Computed values

According to r²SCAN on HSE06 geometries, a barium atom occupying a hafnium lattice site adjacent to a niobium atom occupying a hafnium lattice site in monoclinic HfO$_{2}$ in P2$_{1}$/c (charge 0, spin 1/2, about C1 symmetry, nucleus: Ba with 8 O at 2.41 to 3.27 Å, part of the defect, 4.42 Å from the atom with the most spin) (remark: this charge is never the stable one) has an e²qQ/h of ¹³⁷Ba of -117 MHz and a net spin within the atom's Voronoi cell of 0.024 electrons.